Fe₄NiCuO₈ (space group C2/m) / r2SCAN+U / heat of formation: -1.51 eV per atom
CsBrO3 (space group R3m) / the RPA on formation and cohesion (on PBEsol's orbitals) / RPA formation energy: -0.72 eV per atom / cohesive energy E_coh from ACFDT-RPA: 2.50 eV per atom [lab value: formation enthalpy -89.82 kcal/mol (298 K)]
titanium diberyllide (space group P6/mmm) / r2SCAN meta-GGA / magnetic moment: 0.00 Bohr magnetons per atom
cubic Laves phase Mn₂Gd / r2SCAN+rVV10 / magnetic moment: 0.00 Bohr magnetons per atom [lab value: saturation moment per atom 0.933 μB (0 K)]
Ba2ZnMoO6 (space group Fm-3m) / r2SCANh / calculated smallest valence-to-conduction band separation at the same k-point: 3.54 eV / crystal density: 6.67 g/cm³ / signed distance to the hull of all other phases (positive above): -5 meV per atom
β-Ca2SiO4 (space group P21/c) / HSE06 hybrid DFT / calculated band gap: 6.58 eV
γ-lithium nitride / r2SCAN+rVV10 / magnetic moment: 0.00 Bohr magnetons per atom
CsBaAu3Sb2 (space group R-3m) / r2SCAN+rVV10 / bulk modulus: 25 GPa
Pt₃Th₃As₄ (space group P3m1) / HSE06 hybrid DFT / calculated band gap: 0.00 eV
C14 Be₂Fe, no spin / r2SCAN meta-GGA / modulus of elasticity in shear: 167 GPa / Young modulus: 390 GPa
SnPtS (space group P2₁3) / DFT (PBE) / crystal density: 9.63 g/cm³ / signed distance to the hull of all other phases (positive above): -78 meV per atom / cohesive energy: 4.49 eV per atom [lab value: SnPtS (orthorhombic): density 10.06 g/cm³ (X-ray density)]
FeSr₃Na₃As₄ (space group P6₃mc) / r2SCAN meta-GGA / crystal density: 3.82 g/cm³ / signed distance to the hull of all other phases (positive above): 4 meV per atom / cohesive energy: 3.18 eV per atom